Calculated properties

| compound | space group | functional | remark | heat of formation [eV atom⁻¹] |
|---|---|---|---|---|
| RhNi | I41/amd | r2SCAN+rVV10 | doubtful: it includes the strain energy of another functional's geometry | 0.0 |
| AlGa3Sn4Se4 | Pm | rVV10 | - | -0.2 |
| MoAl3 | P6_3/mmc | TM | doubtful: it includes the strain energy of another functional's geometry | -0.1 |
| Sc4ZrAg5 | P4/mmm | BEEF-vdW | - | -0.2 |
| In4GeSb2Se | I-42m | DFT-r2SCAN | - | -0.3 |
| PdAu4 | Immm | DFT-PBEsol | - | -0.1 |
| BaSrCuP2 | Cmc2_1 | DFT-PBEsol | - | -0.8 |
| Mn5Co | Amm2 | DFT (LDA) | - | -0.1 |
| USb2O6 | P-3m1 | MACE-MPA-0 (machine-learned potential) | - | -2.2 |
| InGaAl2N3P | Imm2 | PET-OMat-S (machine-learned potential) | - | -0.5 |
| Ba2PbS3 | P-3m1 | DFT (LDA) | - | -1.7 |
| LiSb3O8 | C2/m | SCAN | doubtful: it includes the strain energy of another functional's geometry | -1.4 |
| BaPdP2 | Cmcm | TM | doubtful: it includes the strain energy of another functional's geometry | -0.8 |
| KFeF6 | R-3 | WC | - | -2.1 |
| Ti3MoRu2 | P4/mmm | GAM | - | -0.5 |
| Ta2Mn4GeSi | P4/mmm | BEEF-vdW | doubtful | -0.2 |